First-principles data

formula  space group  case  theory  remark  result  measured
MgTa2O6  P42/mnm  (001) surface, 4.6 Å film  PBE  -  electron affinity 5.87 eV  -
W2MoS4Se2  -  atomically thin sheet  PBEsol  -  calculated band gap 1.78 eV  -
2H-SiC  P63mc  under +1.5% of biaxial strain in the (0001) plane  r2SCAN  -  calculated widest gap near the Fermi level 2.824 eV; calculated gap between filled and empty levels 2.824 eV  unstrained SiC (2H, P63mc): band gap 3.3 eV (298 K, indirect, approximate)
anatase-type ZrO2  No. 141  (100) face, film thickness 4.0 Å  rigid-ion Morse (force field)  -  surface energy 1.91 J/m2  ZrO2 (monoclinic, P21/c): mean surface energy 2.9 J/m² (surface enthalpy, hydrated surface, averaged over facets, calorimetry on nanoparticles)
Li2TaNbO6  No. 146  point defect V(Ta)^{0}, 40-atom supercell, elemental reference states  vdW-DF-C09  doubtful: it includes the strain energy of another functional's geometry  defect formation energy 18.08 eV  -
CuCo2S4  Fd-3m  P substituting for S, 12.5% P  PBE  -  density of states within about 0.4 eV of the Fermi level 0.502 states/eV per atom  -
BaPtSi3  I4mm  (100) surface, 4.4 Å film  r2SCAN  doubtful: it includes the strain energy of another functional's geometry  surface energy 0.82 J/m2  -
PdSn  No. 62  (100) face, film thickness 12.3 Å  r2SCAN  -  surface energy 1.31 J/m2  -